formula & case & functional & remark & 200 K lattice thermal conductivity [W/(m·K)] & 400 K lattice thermal conductivity [W/(m·K)] & 600 K lattice thermal conductivity [W/(m·K)] \\
\hline
4H-SiC & $\mathrm{Sn_{Si}}$, 4H, Si(h) site, neutral defects at 1×10²⁰ cm⁻³, directionally averaged & HSE06 (partly with r2SCAN force constants) + T-matrix and Boltzmann transport & the same calculation in r2SCAN missed its lab check; from a small supercell, whose images affect the defect strongly & 262 & 134 & 93.4 \\